DFT results

Er-doped wurtzite GaN with Er on 41.7% of cation sites, zero stress, single Ga28Er20N48 SQS, monodomain state | LDA (remark: not checked against measurements) | e33 1.99 C m⁻² | e31 -0.61 C m⁻² | e15 -0.33 C m⁻² | effective thin-film piezoelectric coefficient e31,f -1.91 C m⁻²
La- and Ta-codoped o-ZrO2 (Pca2₁), La at 3.12% and Ta at 3.12% of the cation sublattice, cell and ions relaxed to zero stress, single Zr30LaTaO64 SQS cell, single-domain state, 1 along the long axis, 3 along P measured from the fluorite phase | r2SCAN (remark: not checked against measurements) | e33 -1.63 C m⁻² | e31 -2.25 C m⁻² | e32 -1.90 C m⁻² | e15 -0.33 C m⁻² | e24 0.77 C m⁻²
Ga-doped wurtzite Al0.75Sc0.25N with Ga on 16.7% of cation sites, (0001) film, -2% biaxial strain, one Al28Sc12Ga8N48 SQS, single-domain | LDA (remark: not checked against measurements) | e33 1.58 C m⁻² | e31 -0.78 C m⁻² | e15 -0.45 C m⁻² | effective thin-film piezoelectric coefficient e31,f -1.50 C m⁻²
Gd-doped wurtzite Al0.67Sc0.33N with Gd on 2.08% of cation sites, zero stress, single Al31Sc16GdN48 SQS, monodomain state | LDA (remark: not checked against measurements) | e33 2.87 C m⁻² | e31 -0.79 C m⁻² | e15 -0.27 C m⁻² | effective thin-film piezoelectric coefficient e31,f -2.98 C m⁻²